First-principles data

We ran MS-B86bl on Co4Zn4Sn2SiGe [Imm2] (remark: doubtful: it includes the strain energy of another functional's geometry) and found that its energy of mixing from Co2Zn2SnSi and Co2Zn2SnGe in the Amm2 structure is 0.832 meV/atom.
We ran r²SCAN on titanium at the tantalum position in TaLu₂LaO₇ [Cmcm] (1 of 4 replaced) and found that its substitution energy is 2.26 eV.
When Magnéli phase Ti₆O₁₁ is calculated with BEEF-vdW, the density of states within about 0.4 eV of the Fermi level is 0.522 states/eV per atom, the spin polarisation near the Fermi level is 36.47 % and the largest spin moment on one atom is 0.459 μB.
When NbTiSi [Ima2] is calculated with r²SCAN, the volume is 15.8 Å³ per atom.
When the (100) surface plane of Co₅Ta₄ [I4/mmm] (16.0 Å thick) is calculated with r²SCAN, the density of states within about 0.2 eV of the Fermi level is 0.870 states/eV per atom.
We ran PET-OMat-S (machine-learned potential) on Sn₂NiBa [R3̄m] and found that its elastic constant C44 is 34.90 GPa, its Poisson's ratio (Hill average) is 0.240, its longitudinal speed of sound in a polycrystal is 3.681 km/s, its transverse speed of sound in a polycrystal is 2.152 km/s and its elastic Debye temperature is 235.1 K.
When the (010) surface plane of Sn₂Ni₃CuAu [Cm] (7.8 Å thick) is calculated with HSE06, the density of states within about 0.2 eV of the Fermi level is 0.346 states/eV per atom.
When magnesium at the indium position in InPd₆Cr [Pmmm] (1 of 4 replaced) is calculated with HSE06, the density of states within about 0.4 eV of the Fermi level is 0.504 states/eV per atom, the spin polarisation near the Fermi level is -20.94 %, the net spin moment of the cell is 2.023 μB and the largest spin moment on one atom is 3.621 μB.
When Ni substituting for Cu in Sr2CuO2At [R-3m] (1 in 4) is calculated with LDA, the net spin moment of the cell is 1 μB and the largest spin moment on one atom is 0.793 μB.
When Mo₄Ti₄C₃N₅ [P3m1] is calculated with SG4, the density of states within about 0.4 eV of the Fermi level is 0.509 states/eV per atom.
We ran r²SCAN on the (001) surface plane of Sc₂SbS [Pnma] (6.5 Å thick) and found that its density of states within about 0.2 eV of the Fermi level is 1.240 states/eV per atom.
When the (001) surface plane of HfIn₂Cl₂Br₄ [C2/m] (6.0 Å thick) is calculated with HSE06, the theoretical smallest direct gap is 4.045 eV.